DFT results

compound, system, theory, remark, Arrhenius Ea for molecular desorption at 250 °C [eV], log10 of the rate constant for non-dissociative desorption in s⁻¹ at 150 °C, log10 of the rate constant for non-dissociative desorption in s⁻¹ at 250 °C, log10 of the rate constant for non-dissociative desorption in s⁻¹ at 350 °C
amorphous SiO2 with 4.1 OH/nm², "bis(acetylacetonato)dicarbonylruthenium adsorbed on a full inhibitor layer of acetic acid (bound by AcOH + OH* → C2H3O2* + H2O; 3.4 per nm²), less one molecule per cell,, 1.45 nm² of surface per supercell", transition-state theory on rev-vdW-DF2//r²SCAN+rVV10, not checked against measurements; one patch of a glass that a learned potential made; the slab has a lower form; with estimated vibrations, 0.79, 9.3, 11.1, 12.3